Within r2SCAN+rVV10, a B-for-Se substitution (BSe) in wurtzite CdSe (space group P6₃mc) is found to have a nearest-neighbour B–Se distance, charge state +3 of 1.99 Å and a Δr(B) from the lattice site, q = +3 of 2.85 Å.